Li2BaTiO4 (I-42m, #121), uniaxially strained by -0.75% along [001]
functional: r²SCAN
mean atomic volume: 13 Å³/atom

MgCdO2 (R-3m), +2% biaxial strain in the (0001) plane, other dimensions held
functional: HSE06
calculated bandgap: 2.7 eV

In3Ga2As5 (I-4m2)
functional: PBEsol
mean atomic volume: 26 Å³/atom

RbZnP (P63/mmc, #194)
functional: PBEsol on HSE06 bands+SOC
one-third of the trace of the electron mobility tensor at 300 K: 319.8 cm² V⁻¹ s⁻¹
μ_e,ab (300 K): 361.9 cm² V⁻¹ s⁻¹
μ_e,∥c (300 K): 235.5 cm² V⁻¹ s⁻¹
hole mobility μ_h at 300 K (averaged over directions): 47.88 cm² V⁻¹ s⁻¹
mobility of holes parallel to the basal plane at T = 300 K: 69.58 cm² V⁻¹ s⁻¹
μ_h,c (300 K): 4.475 cm² V⁻¹ s⁻¹

Pt2S2ClF3 (P1, #1)
functional: rVV10
calculated bandgap: 1.8 eV

YCuZn (C2/m, #12)
functional: r²SCAN
near-Fermi-level density of states (DOS, window half-width ≈ 0.2 eV): 0.604 states/eV per atom
directionally averaged bare plasma frequency: 4.153 eV
product of resistivity and electron mean free path, averaged over directions: 14.36 10⁻¹⁶ Ω m²

Si5GeSn4 (R3m)
functional: PBEsol
bulk modulus B: 64 GPa

CdGaAsS (R3m, #160), (0001) biaxial strain, ε = +1%
functional: LDA
mean atomic volume: 23 Å³/atom

Ti3NbSi8 (Cm, #8)
functional: PBEsol
mean atomic volume: 14 Å³/atom

BiSbOS2 (Ima2)
functional: SevenNet-0 (machine-learned potential)
remark: without LO-TO splitting
top zone-centre optical mode: 453 cm^-1

Mg2CdZnO4 (R3m, #160), ε = +3% along [0001], all other strain components zero
functional: LDA
calculated bandgap: 1.3 eV

ZrSn3S6Te2 (P3m1, #156)
functional: HSE06+D3(BJ)
calculated bandgap: 0.0 eV

HfNbO4 (I41md)
functional: PBEsol
remark: without LO-TO splitting
top zone-centre optical mode: 707 cm^-1

La2Ge2Se (R-3m, #166)
functional: PET-OMAD-S (machine-learned potential)
formation energy from the elements: -1.2 eV per atom

Ba2Ag2Cd2S5 (C2/m, #12)
functional: HSE06
density ρ: 5.237 g/cc
mean nearest-neighbor separation: 2.644 Å
a: 14.39 Å
unit-cell edge length b: 4.227 Å
c: 9.778 Å
conventional unit-cell parameter β: 111.0 deg

CoNi2Cu (P4/mmm, #123)
functional: PBEsol
near-Fermi-level density of states (DOS, window half-width ≈ 0.2 eV): 0.783 states/eV per atom
average Fermi velocity: 3.560 10⁵ m/s
degree of spin polarisation around E_F: -57.51 %
polycrystalline shear modulus in the Voigt-Reuss-Hill approximation: 101.2 GPa
E_Hill: 262.3 GPa
elastic stiffness constant C11: 382.5 GPa

TaSe2 (R-3m)
functional: v2-sregTM
near-Fermi-level density of states (DOS, window half-width ≈ 0.4 eV): 0.485 states/eV per atom

2H-tantalum(IV) sulfide, ε = +3% along [1-100], all other strain components zero
functional: HSEsol+SOC
near-Fermi-level density of states (DOS, window half-width ≈ 0.2 eV): 0.528 states/eV per atom

La5ScRh2Zn4 (I4mm, #107)
functional: HISS+SOC
mean atomic volume: 24 Å³/atom

Zr4AgGa (I422, #97)
functional: PBEsol
mean atomic volume: 20 Å³/atom

FeCoTe2 (P-3m1, #164)
functional: LDA (VWN)
calculated bandgap: 0.0 eV

YHfCu4 (P4/mmm)
functional: PBEsol
elastic stiffness constant C33: 179.8 GPa
elastic stiffness constant C44: 49.86 GPa
directionally averaged bare plasma frequency: 3.796 eV
intraband plasma frequency ω_p (E ∥ ab): 4.383 eV
c-axis unscreened plasma energy: 2.192 eV
product of resistivity and electron mean free path, averaged over directions: 16.66 10⁻¹⁶ Ω m²

Cd3ZnSe3Te (Cm), +0.75% uniaxial strain along [100]
functional: r²SCAN
remark: without LO-TO splitting
top zone-centre optical mode: 192 cm^-1

LaRu2Si2N (I4/mmm, #139)
functional: PBEsol
near-Fermi-level density of states (DOS, window half-width ≈ 0.2 eV): 0.296 states/eV per atom
polycrystalline shear modulus in the Voigt-Reuss-Hill approximation: 64.97 GPa
E_Hill: 174.3 GPa
elastic stiffness constant C11: 252.5 GPa
elastic stiffness constant C12: 127.3 GPa
elastic stiffness constant C13: 153.8 GPa